According to r²SCAN, V12ZnSn3 intermetallic (#47) has a calculated band gap with spin-orbit coupling of 0.00 eV.
According to r²SCAN, Mg3(OH)2F4 (#58) has an electron mass (along b) of 0.50 m_e, an electron mass (along a) of 0.51 m_e and an electron mass (along c) of 0.51 m_e.
At the r²SCAN level, HfCo intermetallic (#71) shows a mean Bader basin volume (Hf) of 14.0 Å³ and a mean Bader basin volume (Co) of 17.5 Å³.
At the r2SCAN+rVV10 level, InGe6Te8 (#148) shows an elastic constant (C15) of 1.5 GPa.